First-principles data

crystal  space group  case  functional  result
LuMoO6Ra2  No. 225  neutral Lu-on-Ra antisite (Lu_Ra), supercell size: 40 atoms  PBEsol+U  density of states within about 0.4 eV of the Fermi level 0.439 states/eV per atom
Al3NiTi2  No. 194  -  HSE06  density of states within about 0.4 eV of the Fermi level 0.326 states/eV per atom; spin polarisation near the Fermi level -20.34 %; largest spin moment on one atom 1.158 μB
Ni17Si  No. 187  distant dopant pair  PBEsol  density of states within about 0.4 eV of the Fermi level 1.513 states/eV per atom; spin polarisation near the Fermi level -55.85 %; net spin moment of the cell 17.01 μB; largest spin moment on one atom 0.658 μB; interaction energy of the pair (negative for attraction) -0.092 eV
Ag2CaN2Rh2Sr3  No. 69  -  r²SCAN+SOC  density of states within about 0.4 eV of the Fermi level 0.376 states/eV per atom; energy of mixing from Ca2RhAgN and Sr2RhAgN in the P4/mmm structure 11.29 meV/atom
AgCa2Pd3  No. 166  Y dopant on a Ca site (Y_Ca), Y doping level: 12.5%  BLYP  density of states within about 0.4 eV of the Fermi level 0.403 states/eV per atom
BaAg6P2  P4/mmm  La substituting for Ba, 1 in 4  r²SCAN+SOC  density of states within about 0.4 eV of the Fermi level 0.302 states/eV per atom
MgPt6Sc  No. 123  -  MS1  density of states within about 0.4 eV of the Fermi level 0.656 states/eV per atom
AlAu4P10  No. 160  neutral P vacancy (V_P) (site 3 of 4), supercell size: 30 atoms  PBEsol  density of states within about 0.4 eV of the Fermi level 0.220 states/eV per atom